Simulation summary

Formula; Space group; Method; Occupation n_5d per Ta atom; Band center ε_5d − EF of occupied Ta states [eV]; Occupation n_4d per Mo atom; Band center ε_4d − EF of occupied Mo states [eV]; Occupation n_4d per Pd atom; Band center ε_4d − EF of occupied Pd states [eV]
tetragonal Ta6MoPd; I4/mmm; r2SCAN; 4.0; -2.16; 5.5; -2.07; 9.0; -4.30